Calculated properties

* GaN, substitutional manganese on the gallium site paired with substitutional oxygen on the nitrogen site, ground-state configuration in each charge state: r2SCAN (remark: not checked against measurements) minimum principal component of the elastic dipole tensor for q = 0 (positive = expansive) 4.0 eV, median of the three elastic dipole tensor eigenvalues for the defect with charge 0 (positive when the crystal tends to expand) 4.4 eV, elastic dipole tensor, max. principal value (q = 0, > 0 for expansion) 5.1 eV
* monoclinic HfO2, substitutional tin on the hafnium site paired with the nitrogen interstitial, ground-state configuration in each charge state: HSE06 (remark: not checked against measurements) lowest principal value of the force dipole tensor at defect charge q = -1, Fermi level at the top of the valence band (positive when it dilates the crystal) -0.7 eV, elastic dipole tensor, middle principal component, q = -1, EF at VBM, positive if the defect expands the lattice 6.8 eV, highest elastic dipole principal value for the defect with charge -1, Fermi level at the top of the valence band (expansion positive) 10.7 eV
* 4H-SiC in P63mc, substitutional phosphorus on the silicon site paired with substitutional sulfur on the carbon site, ground-state configuration in each charge state: r2SCAN (remark: the pair may not be bound; not checked against measurements) lowest principal value of the force dipole tensor at defect charge q = +2, Fermi level at the top of the valence band (positive when it dilates the crystal) 5.3 eV, elastic dipole tensor, middle principal component, q = +2, EF at VBM, positive if the defect expands the lattice 14.3 eV, highest elastic dipole principal value for the defect with charge +2, Fermi level at the top of the valence band (expansion positive) 19.7 eV
* β-Ga2O3 in C2/m, Ca on Ga's site next to a vacancy of O, in its lowest form at each charge: r2SCAN (remark: the supercell may bias an open shell's anisotropy; not checked against measurements) lowest principal value of the force dipole tensor at defect charge q = +2, Fermi level at the top of the valence band (positive when it dilates the crystal) 1.6 eV, elastic dipole tensor, middle principal component, q = +2, EF at VBM, positive if the defect expands the lattice 6.2 eV, highest elastic dipole principal value for the defect with charge +2, Fermi level at the top of the valence band (expansion positive) 10.0 eV
* diamond cubic Si in Fd-3m, Bi on Si's site next to Pt on Si's site, in its lowest form at each charge: r2SCAN (remark: the spin is unsure) minimum principal component of the elastic dipole tensor for q = 0 (positive = expansive) 1.1 eV, median of the three elastic dipole tensor eigenvalues for the defect with charge 0 (positive when the crystal tends to expand) 8.2 eV, elastic dipole tensor, max. principal value (q = 0, > 0 for expansion) 17.1 eV
* α-Al2O3 in R-3c, C on O's site next to F on O's site, in its lowest form at each charge: HSE06 (remark: the spin is unsure; the supercell may bias an open shell's anisotropy; not checked against measurements) lowest principal value of the force dipole tensor at defect charge q = +1, Fermi level at the top of the valence band (positive when it dilates the crystal) 4.8 eV, elastic dipole tensor, middle principal component, q = +1, EF at VBM, positive if the defect expands the lattice 6.7 eV, highest elastic dipole principal value for the defect with charge +1, Fermi level at the top of the valence band (expansion positive) 21.5 eV
* HfSiO4 in I41/amd, substitutional boron on the silicon site paired with a silicon-on-hafnium antisite defect, ground-state configuration in each charge state: HSE06 (remark: the pair may not be bound; not checked against measurements) lowest principal value of the force dipole tensor at defect charge q = -3, Fermi level at the top of the valence band (positive when it dilates the crystal) 5.2 eV, elastic dipole tensor, middle principal component, q = -3, EF at VBM, positive if the defect expands the lattice 10.0 eV, highest elastic dipole principal value for the defect with charge -3, Fermi level at the top of the valence band (expansion positive) 11.2 eV
* AlN, substitutional scandium on the aluminum site paired with substitutional silicon on the aluminum site, ground-state configuration in each charge state: HSE06 (remark: not checked against measurements) minimum principal component of the elastic dipole tensor for q = 0 (positive = expansive) 5.9 eV, median of the three elastic dipole tensor eigenvalues for the defect with charge 0 (positive when the crystal tends to expand) 7.4 eV, elastic dipole tensor, max. principal value (q = 0, > 0 for expansion) 9.4 eV
* α-quartz SiO2 in P3221, Al on Si's site next to interstitial Na, in its lowest form at each charge: r2SCAN (remark: not checked against measurements) minimum principal component of the elastic dipole tensor for q = 0 (positive = expansive) 3.0 eV, median of the three elastic dipole tensor eigenvalues for the defect with charge 0 (positive when the crystal tends to expand) 4.8 eV, elastic dipole tensor, max. principal value (q = 0, > 0 for expansion) 9.5 eV
* rutile GeO2 in P42/mnm, substitutional antimony on the germanium site paired with a germanium vacancy, ground-state configuration in each charge state: HSE06 (remark: the supercell may bias an open shell's anisotropy; not checked against measurements) lowest principal value of the force dipole tensor at defect charge q = -2, Fermi level at the top of the valence band (positive when it dilates the crystal) 11.3 eV, elastic dipole tensor, middle principal component, q = -2, EF at VBM, positive if the defect expands the lattice 20.0 eV, highest elastic dipole principal value for the defect with charge -2, Fermi level at the top of the valence band (expansion positive) 21.3 eV
* baddeleyite (ZrO2), substitutional fluorine on the oxygen site paired with substitutional germanium on the zirconium site, ground-state configuration in each charge state: r2SCAN (remark: not checked against measurements) lowest principal value of the force dipole tensor at defect charge q = -1, Fermi level at the top of the valence band (positive when it dilates the crystal) 5.0 eV, elastic dipole tensor, middle principal component, q = -1, EF at VBM, positive if the defect expands the lattice 9.9 eV, highest elastic dipole principal value for the defect with charge -1, Fermi level at the top of the valence band (expansion positive) 12.4 eV
* CaF2 in Fm-3m, interstitial Sn, in the lowest form on its migration path: HSE06 (remark: depends on the cell's size; a rival form or path lies close; not checked against measurements) lowest principal value of the force dipole tensor at defect charge q = +2, Fermi level at the top of the valence band (positive when it dilates the crystal) 15.4 eV, elastic dipole tensor, middle principal component, q = +2, EF at VBM, positive if the defect expands the lattice 15.4 eV, highest elastic dipole principal value for the defect with charge +2, Fermi level at the top of the valence band (expansion positive) 17.6 eV
* zinc-blende AlAs in F-43m, La on Al's site next to a vacancy of Al, in the lowest form on its migration path: DD-r2SCAN (remark: not checked against measurements) lowest principal value of the force dipole tensor at defect charge q = -3, Fermi level at the top of the valence band (positive when it dilates the crystal) -3.4 eV, elastic dipole tensor, middle principal component, q = -3, EF at VBM, positive if the defect expands the lattice 9.9 eV, highest elastic dipole principal value for the defect with charge -3, Fermi level at the top of the valence band (expansion positive) 11.5 eV
* Si2N2O in Cmc21, substitutional scandium on the silicon site, ground-state configuration in each charge state: DD-r2SCAN (remark: the supercell may bias an open shell's anisotropy; not checked against measurements) lowest principal value of the force dipole tensor at defect charge q = +1, Fermi level at the top of the valence band (positive when it dilates the crystal) 0.9 eV, elastic dipole tensor, middle principal component, q = +1, EF at VBM, positive if the defect expands the lattice 13.0 eV, highest elastic dipole principal value for the defect with charge +1, Fermi level at the top of the valence band (expansion positive) 14.1 eV
* MgO, iron interstitial, at the lowest point of the migration energy curve: HSE06 (remark: a rival form or path lies close; the supercell may bias an open shell's anisotropy; not checked against measurements) minimum principal component of the elastic dipole tensor for q = 0 (positive = expansive) 22.2 eV, median of the three elastic dipole tensor eigenvalues for the defect with charge 0 (positive when the crystal tends to expand) 24.6 eV, elastic dipole tensor, max. principal value (q = 0, > 0 for expansion) 39.3 eV
* bixbyite Y2O3, substitutional calcium on the yttrium site paired with substitutional calcium on the yttrium site, ground-state configuration in each charge state: r2SCAN (remark: the pair may not be bound; not checked against measurements) lowest principal value of the force dipole tensor at defect charge q = -2, Fermi level at the top of the valence band (positive when it dilates the crystal) 5.7 eV, elastic dipole tensor, middle principal component, q = -2, EF at VBM, positive if the defect expands the lattice 5.8 eV, highest elastic dipole principal value for the defect with charge -2, Fermi level at the top of the valence band (expansion positive) 6.9 eV